- NbTaK2O6 (#225), Mo dopant on a Ta site, 1 out of 4: DFT-PBE (remark: doubtful) net spin magnetic moment per cell 0.327 μB, maximum local spin moment 0.173 μB
- AgLiF4 (#14), (001) facet, 8.1 Å thick film: PBE+D3(BJ) EA 7.86 eV